Simulation summary

Formula; System; Functional; Remark; Result
the reaction Ir(C2H4)2(acac)* → Ir(C2H4)2* + acac* on Ir(100); acac: acetylacetonate; RPBE//rev-vdW-DF2; "it probably has a faster way to split; DFT didn't follow the whole path"; "activation energy from the adsorbed reactant 0.21 eV; E_TS − E(gas-phase reactant) -0.46 eV"
reaction Mo(CH2CHCH2)Cp(CO)2* → Mo(cyclo[CCHCHCHCH])(CH2CHCH2)(CO)2* + H* on Mo(321); -; RPBE//rev-vdW-DF2; an adsorbate's ring lies on the surface, and has nearly left its metal; activation energy from the adsorbed reactant 0.99 eV